First-principles data

orthorhombic Hg2MgTe4Zn in Pmm2 by DFT-PBEsol => formation energy -0.36 eV per atom
monoclinic NbSe5Ta in Pm by DFT-PBEsol (remark: doubtful: it includes the strain energy of another functional's geometry) => formation energy -0.37 eV per atom
NbTiGe2 in Cmmm by r2SCAN+rVV10 (remark: doubtful: it includes the strain energy of another functional's geometry) => formation energy -0.39 eV per atom
tetragonal SiSn in I-4m2 by DFT-PBE => formation energy 0.36 eV per atom
trigonal AlGaIn2N4 in P3m1 by DFT (LDA) (remark: doubtful: it includes the strain energy of another functional's geometry) => formation energy -0.63 eV per atom
trigonal GaGe2ScSe5 in P3m1 by DFT (r2SCAN) (remark: doubtful: it includes the strain energy of another functional's geometry) => formation energy -0.71 eV per atom
rhombohedral Al2N4ScY in R-3m by revPBE (remark: doubtful: it includes the strain energy of another functional's geometry) => formation energy -1.38 eV per atom
Sc3AlSi in Pm-3m by DFT-PBE => formation energy -0.15 eV per atom
trigonal Cd6S3Se2Te in P3m1 by RPBE (remark: doubtful: it includes the strain energy of another functional's geometry) => formation energy -0.56 eV per atom
orthorhombic Ge2HfTi in Pmma by DFT-PBE => formation energy -0.45 eV per atom
Nb2Mo2Ge3Si5 in Amm2 by DFT (r2SCAN) => formation energy -0.31 eV per atom
ThCr2Si2-type BaCu2S2 by DFT (r2SCAN) => formation energy -1.13 eV per atom